Calculated properties

Crystal  Space group  Method  Result
ScWRu$_2$  P4/mmm  r²SCAN  wavelength of the reflectance dip 420 nm; reflectance at the dip 52 %
CuV2(PO4)3  C2  r2SCAN+U  electric field gradient V$_{zz}$ at Cu 12.6 ×10²¹ V/m²; η$_Q$(Cu) 0.77; absolute value of eQV_zz/h at the copper nucleus 67.0 MHz; frequency of the uppermost Cu NQR line 36.6 MHz